According to PBEsol on HSE06 geometries, Mg incorporated on the Hf sublattice paired with W incorporated on the Hf sublattice in hafnium zirconium oxide HfZrO$_4$ (Pc) (polar orthorhombic phase, Hf and Zr in alternate (001) planes, charge -2, spin 1, about C1 symmetry, nucleus: Zr with 7 O at 2.03 to 2.26 Å, 3.4 Å from the atom with the most spin) (remark: not checked against measurements) has a quadrupole coupling eQVzz/h of ⁹¹Zr of -20.2 MHz.
At the DD-PBE0 on HSE06 geometries level, Ni incorporated on the Zr sublattice in monoclinic ZrO$_2$ (charge +1, spin 1/2, about C1 symmetry, nucleus: Zr with 7 O at 2.04 to 2.42 Å, 2.42 Å from the atom with the most spin) (remark: not checked against measurements; a lower, rearranged state exists) shows a quadrupole coupling eQVzz/h of ⁹¹Zr of -48.4 MHz.